First-principles data

[r²SCAN + spin-orbit coupling] rhombohedral La6RhO12 (space group R-3): Rh orbital moment for magnetization along the c axis = 0.005 Bohr magnetons, μ_orb of Rh (spins ∥ a) = 0.014 Bohr magnetons
[HSE06 + spin-orbit coupling] Bi10O12(SeO4)3 (space group C2), electrons: absolute Seebeck coefficient S(T = 300 K) at doping level N = 1e+21 cm⁻³ = -16 uV/K
[r2SCAN meta-GGA] Al0.8Si0.2O0.64N0.64 in contact with InGaAs2 (remark: a learned potential made the glass; this method failed its lab check): dielectric layer mass density = 2.888 g/cc, relative permittivity of the insulating film at optical frequencies = 3.336
[DD-RSH-CAM] rhombohedral MgZnSeS (space group R3m), V_{Zn} center (remark: further charges may be stable): trap level E_t − E_v (+3/+2) = 0.06 eV
[r²SCAN with HSE06 band edges] Sc11Nb3O24 (space group P1), Sc on Nb's site, site 1a at 0.75 0.75 0.75, in the growth that favours it most (remark: further charges may be stable): formation energy in the -2 charge state with the Fermi level at the valence band maximum = 4.50 eV
[r²SCAN + spin-orbit coupling] orthorhombic Fe3RhPd4 (space group Pmma): magnetocrystalline anisotropy constant = 0.51 MJ/m³, magnetic anisotropy energy (MAE) = 0.12 meV per magnetic atom, magnetic anisotropy field H_K = 1.0 T, magnetic hardness parameter κ = 0.64, theoretical maximum energy product = 305 kJ/m³
[r2SCAN meta-GGA] BaNiIr2 (space group R-3m), 193Ir Mössbauer spectrum: Mössbauer quadrupole splitting of iridium = 3.41 mm/s, V_zz at the Ir nucleus = 22.1 ×10²¹ V/m², EFG asymmetry parameter η at the Ir site = 0.00
[HSE06 + spin-orbit coupling] triclinic PtSi3P2 (space group P1), conduction electrons: peak relaxation-time-normalized power factor at 300 K = 16 ×10¹⁰ W/(m K² s), peak relaxation-time-normalized power factor at 600 K = 44 ×10¹⁰ W/(m K² s), peak relaxation-time-normalized power factor at 900 K = 70 ×10¹⁰ W/(m K² s)
[HSE06 hybrid DFT] β-Ga2O3 (space group C2/m), Hf_{Ga}-V_{O} complex: binding energy for Fermi energy at the conduction band edge (isolated defects minus complex) = -0.56 eV, binding energy for neutral defects (isolated defects minus complex) = -0.56 eV
[r2SCAN meta-GGA] orthorhombic TaFeRuPt (space group Pmmm): V_zz at the Pt nucleus = 11.3 ×10²¹ V/m², EFG asymmetry parameter η at the Pt site = 0.41
[r2SCAN meta-GGA] 8H-BaMnO3 (space group P63/mmc): Néel temperature T_N = 175 K, mean-field transition temperature T_MF = 375 K, T_CW = -389 K, magnon bandwidth W = 69 meV, maximum magnon velocity v_max = 23 km/s, minimum spin-wave velocity = 13 km/s; vs expt.: BaMnO3 (9H, R-3m): Néel temperature = 350 K (approximate)
[r²SCAN+rVV10 with HSE06 band edges] SnO (space group Pmn21), Cl on O's site, in the growth that favours it most (remark: further charges may be stable): formation energy in the +1 charge state with the Fermi level at the valence band maximum = -0.04 eV
[r²SCAN+U] monoclinic Tl2VF5 (space group C2/c): mean-field transition temperature T_MF = 15 K
[r²SCAN+U] orthorhombic Mn2IrO6 (space group Pnnm): EFG asymmetry parameter η at the Mn site = 0.12, V_zz at the Ir nucleus = -21.4 ×10²¹ V/m², EFG asymmetry parameter η at the Ir site = 0.39
[r2SCAN meta-GGA] tetragonal FeRuIr2 (space group P4/mmm), Mössbauer hyperfine parameters of 193Ir: Mössbauer quadrupole splitting of iridium = 0.77 mm/s, V_zz at the Ir nucleus = 5.00 ×10²¹ V/m², EFG asymmetry parameter η at the Ir site = 0.00
[r²SCAN + spin-orbit coupling] tetragonal FeNiAs (space group P4/nmm): magnetocrystalline anisotropy constant = 0.036 MJ/m³, magnetic anisotropy energy (MAE) = 0.0086 meV per magnetic atom
[r²SCAN + spin-orbit coupling] 51R-SiC, conduction electrons: absolute Seebeck coefficient S(T = 900 K) at doping level N = 1e+18 cm⁻³ = -666 uV/K, absolute Seebeck coefficient S(T = 900 K) at doping level N = 1e+19 cm⁻³ = -468 uV/K, absolute Seebeck coefficient S(T = 900 K) at doping level N = 1e+20 cm⁻³ = -273 uV/K, absolute Seebeck coefficient S(T = 900 K) at doping level N = 1e+21 cm⁻³ = -100 uV/K
[r²SCAN + spin-orbit coupling] Mn2Co3Zn3 (space group Pmmm): magnetocrystalline anisotropy constant = 0.35 MJ/m³, magnetic anisotropy energy (MAE) = 0.044 meV per magnetic atom, magnetic anisotropy field H_K = 0.65 T, magnetic hardness parameter κ = 0.49, theoretical maximum energy product = 367 kJ/m³
[r²SCAN+rVV10] Sb (0001)/C (0001) (graphite structure) interface (remark: this method failed its lab check): ideal work of separation (W_sep) = 0.27 J m⁻², W_ad (capped at 2γ_metal) = 0.27 J m⁻²; vs expt.: Sb on C (graphite): work of adhesion = 0.08 J/m² (liquid metal, contact angle)
[r²SCAN+rVV10 with HSE06 band edges] orthorhombic Ba(OH)I (space group Pnma), F_{O} center, at the allowed chemical potentials that minimize its formation energy: formation energy in the +1 charge state with the Fermi level at the valence band maximum = -0.23 eV
[r²SCAN+rVV10] monoclinic KNaAuP (space group P21/m), Mössbauer hyperfine parameters of 197Au: Mössbauer quadrupole splitting of gold = -5.96 mm/s, V_zz at the Au nucleus = -54.8 ×10²¹ V/m², EFG asymmetry parameter η at the Au site = 0.39
[HSE06 + spin-orbit coupling] C2H6Ag2N12 (space group C2/c), holes: peak relaxation-time-normalized power factor at 300 K = 5.0 ×10¹⁰ W/(m K² s), peak relaxation-time-normalized power factor at 600 K = 9.8 ×10¹⁰ W/(m K² s), peak relaxation-time-normalized power factor at 900 K = 14 ×10¹⁰ W/(m K² s)
[HSE06 + spin-orbit coupling] tetragonal Cu2InGaSe4 (space group I-42m), free holes: maximum PF/τ at 300 K with a Seebeck coefficient of at least 100 μV/K in magnitude = 7.4 ×10¹⁰ W/(m K² s)
[r²SCAN + spin-orbit coupling] orthorhombic Mn2Co3Ge (space group Cmmm): magnetocrystalline anisotropy constant = 0.097 MJ/m³, magnetic anisotropy energy (MAE) = 0.0084 meV per magnetic atom